Simulation summary

reconstructed NH2- and NH-terminated amorphous Si3N4 surface with 1.7 HF/nm² added, recoil ejection of Si(NH2)2 from the surface, surface-normal impulse toward the vacuum on all of Si(NH2)2, linked to the slab by 2 Si–N bonds, its Si located 1.98 Å below the uppermost atom, 1.16 nm² cell at 0 K by r2SCAN molecular dynamics (remark: not checked against measurements; a learned potential made the glass) → estimated outward kinetic energy Ek retained by Si(NH2)2 after ejection by a recoil of 13.83 eV 0.47 eV, estimated outward kinetic energy Ek retained by Si(NH2)2 after ejection by a recoil of 15.82 eV 3.45 eV